Computed values

rhombohedral Zr$_{2}$AsTe$_{2}$ (space group R$\bar{3}$m); r2SCAN+D4; calculated band gap 0.00 eV
Pb3SiO8 (space group Immm); hybrid DFT (HSE06); calculated band gap 0.58 eV
monoclinic YAsP$_{4}$ (space group P2$_{1}$/m); hybrid DFT (HSE06); calculated band gap 0.79 eV
triclinic PdS$_{2}$Cl$_{6}$ (space group P$\bar{1}$); hybrid DFT (HSE06); calculated band gap 2.86 eV
monoclinic Na$_{2}$ZnSnO$_{4}$ (sodium zinc tin oxide) (space group Pc); TASK; calculated band gap 3.50 eV
orthorhombic BaCdSe$_{2}$ (barium cadmium selenide) (space group Pnma); hybrid DFT (HSE06); calculated band gap 2.07 eV
FeCo6Al5 (space group Cmmm); DFT (r2SCAN); calculated band gap 0.00 eV
tetragonal Na$_{4}$UO$_{5}$ (sodium uranium oxide) (space group I4/m); hybrid DFT (HSE06); calculated band gap 4.09 eV